Calculated properties

[rev-vdW-DF2] TiF3 on N/Ti-terminated TiN(100): minimum bond length from adsorbed-species titanium to surface nitrogen = 1.93 angstrom, shortest titanium-titanium bond from adsorbate to surface = 2.62 angstrom, minimum bond length from adsorbed-species fluorine to surface titanium = 2.21 angstrom, maximum Ti–F bond distance in the adsorbate = 1.90 angstrom